Computed values

Crystal  Case  Functional  Remark  Reaction energy with the separated reactants as the zero of energy [eV]
unpassivated RuO2(110) surface  etch step XeF2(g) → 2 F (each on 1 Ru) + Xe (near the surface, with no covalent bond to it) (XeF2 breaking its Xe-F bond), 1.18 nm² surface cell  rev-vdW-DF2//r2SCAN+rVV10  not checked against measurements; its electronic state is in doubt; r2SCAN+rVV10's magnetism here may be an artefact  -4.94